SrIn$_2$As$_2$ (#194), temperature: 300 by HSE (remark: k-mesh untested) → lattice contribution to the thermal conductivity at room temperature, maximum over all directions (Boltzmann transport, HSE06) 5.12 W/(m·K), isotopically pure mean κ$_L$ at room temperature (HSE06, BTE) 4.70 W/(m·K), lattice thermal conductivity along the a axis at room temperature from the Boltzmann transport equation with HSE06 5.12 W/(m·K), phononic thermal conductivity κ$_{ph}$ parallel to the crystallographic b axis at room temperature from the BTE at the HSE06 level 5.12 W/(m·K), lattice thermal conductivity along the c axis at room temperature (BTE, HSE06) 3.83 W/(m·K)
In$_5$GeSb$_3$Te(111) surface (#1) by r²SCAN+rVV10 → surface energy per unit area 0.61 J/m²
Sc$_3$MgRh$_2$ (#123) by r²SCAN → volume per atom 18.8 A^3/atom
Ca6ZrS8 (Fm-3m) by HSE → calculated bandgap 3.08 eV
Hf3Tc2Tl (P4/mmm) by r²SCAN → magnetization M 0.00 μ_B/atom
Ca$_2$Fe$_2$N$_3$ (#12) by Boltzmann equation in r²SCAN (remark: without scattering by spins) → lattice thermal conductivity (κ$_{xx}$ + κ$_{yy}$ + κ$_{zz}$)/3 at room temperature in r2SCAN 7.84 W/(m·K)
Ca4ZnO5 (I4/m) by r²SCAN → volume per atom 12.9 A^3/atom
Mg$_2$Ni$_2$Ta$_2$O$_9$ (#165) by r²SCAN+U with the gap of HSE06, with independent particles → optical constant k of the film at 248 nm 0.04, film refractive index at 248 nm 2.43
Co(NO$_3$)$_2$·2H$_2$O (#14) by PBEsol+DMFT at 600 K with no U on the anions → threshold energy hν for an absorption coefficient of 5 per μm (insulator, DMFT) 3.2 eV, DMFT-calculated linear absorption coefficient for 633 nm light 0.0 per μm, DMFT-calculated reflectivity R at λ = 633 nm 8 %, calculated paramagnetic bandgap E$_g$ in the dynamical mean-field theory optics calculation 2.6 eV, DMFT-calculated solar absorptivity at a film thickness of 200 nm 5.2 %
CaBi3O6 (R-3) by r²SCAN+rVV10 → lowest zone-center optical phonon frequency 50 cm^-1, maximum zone-center phonon frequency without the nonanalytic correction 538 cm^-1
Nb$_4$InC$_2$As (#187) by r²SCAN → volume per atom 15.1 A^3/atom
BiSe$_2$ (#12), start: r²SCAN, carriers: electrons by G₀W₀@r²SCAN → G0W0 electron effective mass along the lightest direction 0.11 m0, largest principal electron effective mass (G₀W₀) 0.65 m0, assured electron density-of-states effective mass (G0W0) 0.25 m0, n-type Fermi surface complexity factor N$_v$*K* from G0W0 1.2, assured electron complexity factor (G0W0) 1.2
LiAlSnS$_4$ (#82) by the Bethe-Salpeter equation for an X-ray absorption spectrum (on r²SCAN's bands) → BSE absorption cross-section at the first S K-edge peak 0.22 Mb
ScAlCO (#166), temperature: 300, carriers: holes, doping: 19 by r²SCAN → effective phonon energy for polar optical scattering 71 meV, longitudinal elastic constant supplied to AMSET 358 GPa
KZn4P3 (R-3m), temperature: 300, doping: 20 by r²SCAN's bands with HSE06's correction to the gap (without spin-orbit coupling) → calculated bandgap used in the calculation (negative if the bands overlap) 1.19 eV
SrCaMgAs2 (Cmc21) by r²SCAN+rVV10 → volume per atom 26.3 A^3/atom
ordered Hg$_{0.25}$Zn$_{0.75}$Te (#121), temperature: 300 by r²SCAN+rVV10 → lattice thermal conductivity κ$_L$ in the c direction at room temperature from the phonon BTE with the r2SCAN functional 2.56 W/(m·K)
Y$_2$InSn$_3$ (#38) by r²SCAN → transport spin polarisation P$_t$ (negative for minority spin) 0.00 %, minimum directional plasma frequency 4.08 eV, highest Drude plasma frequency along any direction 5.37 eV, ρ × λ 16.5 10⁻¹⁶ Ω m², ρλ along the best axis 12.4 10⁻¹⁶ Ω m², worst-axis ρλ product 20.6 10⁻¹⁶ Ω m²
Bi$_2$Al$_4$O$_9$ (#55) by HSE → calculated bandgap 4.04 eV
CuCrTiSe$_4$ (#74) by r²SCAN → volume per atom 20.5 A^3/atom
TiNb$_3$O$_6$ (#148) by r²SCAN's bands fitted to HSE06's (with spin-orbit coupling) → energy gap E$_g$ of the band structure used, at the HSE06+SOC level 1.39 eV
CoSn (#191) by r²SCAN, with independent particles → optical constant k of the film at 365 nm 2.16, film refractive index at 365 nm 3.21
CaPbTi2O6 (Pmc21) by r²SCAN → calculated smallest direct gap 2.66 eV
Hg$_2$In$_2$S (#166) by r²SCAN → volume per atom 24.8 A^3/atom
CuAlCl$_4$ (#112) by r²SCAN+rVV10 → incompressibility 19 GPa
Ca6TiO8 (Fm-3m), (100) surface by r²SCAN → surface energy per unit area 0.74 J/m²
Sc$_2$Se$_3$ (#70) by r²SCAN → electronic contribution to the dielectric constant from r2SCAN 8.53
CrMnSi$_2$ (#4) by PBEsol, at 300 K with vibrations → PBEsol volume at room temperature including vibrational effects 11.59 A^3/atom
AgZn$_2$InS$_4$ (#82), temperature: 300 by r²SCAN → highest principal lattice thermal conductivity (LTC) at room temperature from an r2SCAN phonon BTE calculation 4.12 W/(m·K), average lattice thermal conductivity κ$_L$ at room temperature without isotope scattering (Boltzmann transport equation, r2SCAN) 3.87 W/(m·K), Γ$_{4ph}$/Γ$_{total}$ of heat-carrying phonons at room temperature (r2SCAN, BTE) 28.3 %, mean free path above which phonons carry half of the heat at room temperature (Boltzmann transport, r²SCAN) 86.7 nm, lattice contribution to the thermal conductivity along a at room temperature (Boltzmann transport, r2SCAN functional) 4.12 W/(m·K), κ$_{lat}$,b (300 K, BTE, r2SCAN) 4.12 W/(m·K)
ScSn$_2$ (#141) by r²SCAN → calculated bandgap 0.00 eV
LiHf$_3$Si$_3$(20$\bar{1}$) surface (#12) by r²SCAN → workfunction 3.72 eV
ordered In$_{0.2}$Al$_{0.8}$Sb (#44), temperature: 300, mass of: In, mass: 69.7 by Boltzmann equation in r²SCAN+rVV10, with In's mass set to 69.7 → coherence fraction κ$_C$/(κ$_P$ + κ$_C$) at room temperature from r2SCAN BTE calculations with one element's mass modified 0.64 %, four-phonon contribution to the total scattering rate of heat-carrying phonons at room temperature with one element's mass modified (BTE, r2SCAN) 17.6 %, Λ$_{50}$ at room temperature (phonon BTE, r2SCAN, mass of one element changed) 573.2 nm, BTE-calculated LTC along the a axis at room temperature using r2SCAN with one element assigned a different mass 31.03 W/(m·K), b-axis lattice thermal conductivity at room temperature (BTE, r2SCAN) with the atomic mass of one element changed 22.90 W/(m·K), lattice thermal conductivity along the c axis at room temperature (BTE, r2SCAN, one element's mass modified) 26.11 W/(m·K)